* Pb2CdO2Cl2 in C2/m: r2SCAN and r2SCAN+rVV10 highest polar longitudinal frequency 522 cm-1
* BaAs2O6 in No. 15: r2SCAN meta-GGA highest polar longitudinal frequency 957 cm-1